wurtzite GaN (space group P63mc), W on Ga's site, charge +1, spin 1, about C3v symmetry, nucleus: Ga with 4 N at 1.93 to 1.99 Å, 3.16 Å from the atom with the most spin, mean of 3 alike; r2SCAN on HSE06 geometries (remark: the isotropic part lacks core polarization; in a test radical the isotropic part was over 25% off the all-electron value); isotropic hyperfine parameter a(⁶⁹Ga): 75.4 MHz; dipolar hyperfine coupling T(⁶⁹Ga) (A∥ = A_iso + 2T): 2.86 MHz